Task: estimate the r2SCAN result for a vanadium-for-Nb substitution (next to 6 Mo, 6 Nb and 2 W) in Mo5Nb5W2 in No. 12 (on 1 of 15 sublattice sites).
Answer: substitutional energy 0.11 eV

Q: What does PBEsol give for a neutral H interstitial in Cs3Ag3P2 in R-3m (32-atom cell, from the pure elements) (remark: doubtful)?
A: The ΔEf is 0.90 eV.

Task: estimate the HSE06 result for a neutral Pt vacancy (next to 4 Mg, 4 Pt and 4 Zr) in Mg2ZrPt3 in P4/mmm (24-atom cell, from the pure elements) (remark: doubtful: it includes the strain energy of another functional's geometry).
Answer: ΔEf 2.69 eV

Task: estimate the GAM result for Cu4CaCdSi2Te8 in Amm2 (remark: doubtful: it includes the strain energy of another functional's geometry).
Answer: ΔH_mix relative to Cu2CaSiTe4 (I-42m) and Cu2CdSiTe4 (I-42m) 5.016 meV/atom